In experiments on InSb (F-43m), the density is 5.77 g/cm³ (300 K) and the cohesive energy is 128 kcal/mol (four-coordinate structure). r2SCAN+rVV10 gives super-Cmcm InSb a density of 7.03 g/cm³, an energy above competing phases of 136 meV/atom, a cohesive energy of 2.79 eV/atom and a states at Fermi level of 0.32 per eV per atom.
HSE06 predicts that Th3As4 (Pnma) has a density of 8.80 g/cm³ and an energy above competing phases of 175 meV/atom.
When WO3 (P21/c) is measured, the density is 7.16 g/cm³ (crystalline, approximate) and the cohesive energy is 2439.8 kJ/mol, or 6.3217 eV per atom (enthalpy of atomisation at 298.15 K). r²SCAN predicts that WO3 (I23) has a density of 7.19 g/cm³, an energy above competing phases of -47 meV/atom and a cohesive energy of 6.43 eV/atom.
r²SCAN predicts that CsRbHfO3 (P21/m) has a density of 6.02 g/cm³, an energy above competing phases of -6 meV/atom and a cohesive energy of 5.42 eV/atom.
r2SCAN+rVV10 predicts that Li2CdZnGa6As8 (Pmm2) has a density of 5.27 g/cm³, an energy above competing phases of 38 meV/atom and a cohesive energy of 3.17 eV/atom.
r²SCAN predicts that BaLa2O2F4 (I4/mmm) has a density of 5.62 g/cm³, an energy above competing phases of 17 meV/atom and a cohesive energy of 6.27 eV/atom.
r²SCAN predicts that Li2MgSc4Si8O24 (C2/m) has a density of 2.99 g/cm³, an energy above competing phases of 33 meV/atom and a cohesive energy of 6.43 eV/atom.
optB86b-vdW gives Mo2SiSe2S4 (P-3m1) a density of 4.96 g/cm³ and an energy above competing phases of 26 meV/atom.
r²SCAN predicts that Zn4TeO7 (F-43m) has a density of 5.31 g/cm³, an energy above competing phases of 123 meV/atom and a cohesive energy of 3.71 eV/atom.
r²SCAN predicts that Zr2Nb2Zn (R-3m) has a density of 7.42 g/cm³, an energy above competing phases of 151 meV/atom, a cohesive energy of 5.10 eV/atom and a states at Fermi level of 0.72 per eV per atom.
r²SCAN gives TiNi11Be8 (P4/mmm) a density of 6.90 g/cm³, an energy above competing phases of 5 meV/atom, a cohesive energy of 4.77 eV/atom and a states at Fermi level of 0.32 per eV per atom.
r2SCAN+rVV10 gives Ag2ZnSnTeS3 (Cm) a density of 5.30 g/cm³, an energy above competing phases of 78 meV/atom and a cohesive energy of 3.27 eV/atom.
r2SCAN+D4 predicts that ZrTe2Se (P21/m) has a density of 6.21 g/cm³, an energy above competing phases of 46 meV/atom and a states at Fermi level of 0.12 per eV per atom.
r2SCAN+rVV10 predicts that TlBi2 (P6/mmm) has a density of 11.03 g/cm³, an energy above competing phases of 18 meV/atom, a cohesive energy of 2.48 eV/atom and a states at Fermi level of 0.46 per eV per atom.
In the lab, Ca2GeO4 (γ, olivine type, Pnma) shows a density of 3.53 g/cm³. r²SCAN gives Ca2GeO4 (Pbca) a density of 4.41 g/cm³, an energy above competing phases of 95 meV/atom and a cohesive energy of 5.48 eV/atom.
r²SCAN gives Tb2MgNi6Al9 (P6/mmm) a density of 5.64 g/cm³, an energy above competing phases of -7 meV/atom and a states at Fermi level of 0.37 per eV per atom.